First-principles data

crystal; space group; system; functional; density of states within about 0.2 eV of the Fermi energy [states/eV per atom]
TiTa2NbN4; P2/m; -; r2SCAN meta-GGA; 0.426
CuGaF2Cl2; P4mm; constrained to the CuInF2Cl2 lattice; RPBE; 0.312